PBEsol predicts that palladium(110) has a surface d-band centre of Pd, referenced to the Fermi energy of -1.68 eV.